Computed values

| formula | functional | nearest-neighbor Ru distance at the lowest-energy site [Å] | perpendicular height over the clean surface's highest atom, in the most favorable site [Å] | Bader charge in the most favourable adsorption site [e] | magnitude of the Hirshfeld atomic spin population N↑ − N↓ of the adatom at the minimum-energy site [Bohr magnetons] | hcp-site energy referenced to the fcc site [eV] |
|---|---|---|---|---|---|---|
| Rh adatom on Ru(0001) | r2SCAN+rVV10 | 2.43 | 1.79 | -0.18 | 0.00 | -0.359 |